Computed values

Calculations on hexagonal CrNi2 (space group P63/mmc, #194) with LDA (remark: doubtful) yield a total magnetic moment per atom of 0.00 μB per atom. With MS-B86bl, we obtain for cubic GdFe2 (space group F-43m, #216) a total magnetic moment per atom of 1.27 μB per atom. As measured, GdFe2 (C15 Laves (MgCu2 type), Fd-3m) has a saturation moment per atom of 1.2 μB. Calculations on tetragonal Mn4Al3Si (space group P4/mmm, #123) ((001) in-plane biaxial strain of +1.5%) with LDA yield a total magnetic moment per atom of 0.73 μB per atom. Calculations on tetragonal FeCo3Al2 (space group P4/mmm, #123) with HSE06 yield a total magnetic moment per atom of 0.93 μB per atom. Calculations on tetragonal KCoO2 (space group P4/nmm, #129) (under biaxial strain of +2% in the (001) plane, other dimensions fixed) with B3LYP (remark: not the ground state) yield a total magnetic moment per atom of 1.00 μB per atom. Calculations on tetragonal FeCo2Mg4 (space group I4/mmm, #139) (in the FeCo2Al4 lattice) with PBEsol yield a total magnetic moment per atom of 0.34 μB per atom. With r2SCAN, we obtain for orthorhombic CoCuAu8 (space group Cmmm, #65) (remark: not the ground state) a total magnetic moment per atom of 0.19 μB per atom. With N12-SX, we obtain for PdFeOTe (space group P4/nmm) a total magnetic moment per atom of 0.91 μB per atom.